Q: What does ωB97X-D3(BJ) give for InH2Cl + H2 → InH3 + HCl (gas-phase protonolysis)?
A: The length of the newly formed In–H bond in the first product is 1.72 Å, the BO_Mayer(In–H) of the new bond in product 1 is 0.96, the partial atomic charge (Hirshfeld) on In in product 1 is 0.45 e, the length of the new hydrogen–chlorine bond in the second reaction product is 1.28 Å and the Mayer bond order between the newly bonded H and Cl atoms in the second product is 0.99.